Compound & Symmetry & System & Method & Remark & Result \\
\hline
trigonal lanthanum(III) oxide & P$\bar{3}$m1, #164 & - & PET-MAD-S 1.6 (machine-learned potential) & - & lowest Γ-point phonon frequency excluding acoustic modes (imaginary reported as negative) 91.60 1/cm \\
trigonal InAl$_2$BAs$_4$ & P3m1, #156 & - & PET-OMat-S (machine-learned potential) & - & lowest Γ-point phonon frequency excluding acoustic modes (imaginary reported as negative) 44.00 1/cm \\
WMoSe2Te2 & P-6m2 & -2.25% biaxial strain in the (0001) plane & r²SCAN+D3(BJ) & - & lowest Γ-point phonon frequency excluding acoustic modes (imaginary reported as negative) 25.22 1/cm \\
Nb$_2$AlC MAX phase & - & - & GGA-PBE & - & lowest Γ-point phonon frequency excluding acoustic modes (imaginary reported as negative) 82.58 1/cm \\
WZ indium(III) phosphide & - & +4.5% uniaxial strain along [0001] & r²SCAN & - & lowest Γ-point phonon frequency excluding acoustic modes (imaginary reported as negative) 57.80 1/cm \\
hexagonal ZrIr$_6$Ge$_3$Si$_3$ & P$\bar{6}$m2, #187 & - & PET-OMat-S (machine-learned potential) & - & lowest Γ-point phonon frequency excluding acoustic modes (imaginary reported as negative) -129.5 1/cm \\
rhombohedral ScRuFe$_2$O$_6$ & R3, #146 & - & PET-OMat-S (machine-learned potential) & - & lowest Γ-point phonon frequency excluding acoustic modes (imaginary reported as negative) 172.4 1/cm \\
A7 elemental antimony & - & -2% biaxial strain in the (0001) plane & GGA-PBE & - & lowest Γ-point phonon frequency excluding acoustic modes (imaginary reported as negative) 118.1 1/cm \\
AlNbO4 & P21/c & - & MACE-MPA-0 (machine-learned potential) & - & lowest Γ-point phonon frequency excluding acoustic modes (imaginary reported as negative) -210.8 1/cm \\
Ca2FeTaO6 & P4/mmm & - & PET-OMat-S (machine-learned potential) & - & lowest Γ-point phonon frequency excluding acoustic modes (imaginary reported as negative) -80.12 1/cm \\
TiAl2 & Fm-3m & - & GGA-PBEsol & - & lowest Γ-point phonon frequency excluding acoustic modes (imaginary reported as negative) 244.5 1/cm \\
tetragonal La$_2$AuAgSb$_4$ & P$\bar{4}$m2, #115 & - & PET-OMat-S (machine-learned potential) & - & lowest Γ-point phonon frequency excluding acoustic modes (imaginary reported as negative) 41.20 1/cm \\
tetragonal Fe$_2$Co$_2$Ni$_3$ & I4mm, #107 & - & PET-OMat-S (machine-learned potential) & - & lowest Γ-point phonon frequency excluding acoustic modes (imaginary reported as negative) 91.12 1/cm \\
orthorhombic Ba$_2$CuCrF$_8$ & Fmmm, #69 & - & PET-OMat-S (machine-learned potential) & - & lowest Γ-point phonon frequency excluding acoustic modes (imaginary reported as negative) 55.83 1/cm \\
hexagonal LaZn$_2$ & P6/mmm, #191 & - & GGA-PBEsol & - & lowest Γ-point phonon frequency excluding acoustic modes (imaginary reported as negative) 119.5 1/cm \\
tetragonal Ge$_4$Sn & I$\bar{4}$m2, #119 & - & GGA-PBEsol & - & lowest Γ-point phonon frequency excluding acoustic modes (imaginary reported as negative) 44.08 1/cm \\
Ge$_2$PBr & - & freestanding sheet, -1% biaxial strain in its plane & PET-OMAD-S (machine-learned potential) & - & lowest Γ-point phonon frequency excluding acoustic modes (imaginary reported as negative) 43.51 1/cm \\
hexagonal AgNiAl$_2$ & P$\bar{6}$m2, #187 & - & EAM (force field) & doubtful: it relaxed to a cell whose proportions differ from the given one's by over 8% & lowest Γ-point phonon frequency excluding acoustic modes (imaginary reported as negative) 55.68 1/cm \\
tetragonal RuCoSi$_4$ & P4/mmm, #123 & - & GGA-PBEsol & - & lowest Γ-point phonon frequency excluding acoustic modes (imaginary reported as negative) 144.1 1/cm \\
orthorhombic SnReS$_4$ & Imma, #74 & - & MACE-MPA-0 (machine-learned potential) & - & lowest Γ-point phonon frequency excluding acoustic modes (imaginary reported as negative) -167.8 1/cm \\
tetragonal NaAgSe & P4/nmm, #129 & - & PET-OMat-S (machine-learned potential) & - & lowest Γ-point phonon frequency excluding acoustic modes (imaginary reported as negative) 50.37 1/cm \\
tetragonal AgGaSeTe & P4/mmm, #123 & - & MACE-MPA-0 (machine-learned potential) & - & lowest Γ-point phonon frequency excluding acoustic modes (imaginary reported as negative) -65.98 1/cm \\
TiTa2Nb2N5 & I4/mmm & - & PET-OMAD-S (machine-learned potential) & - & lowest Γ-point phonon frequency excluding acoustic modes (imaginary reported as negative) 80.69 1/cm \\
orthorhombic MgZnF$_4$ & Cmmm, #65 & +1.5% shear strain between [010] and [001] & GGA-PBE & - & lowest Γ-point phonon frequency excluding acoustic modes (imaginary reported as negative) 79.89 1/cm; mean electronic dielectric constant ε$_∞$ 2.218 \\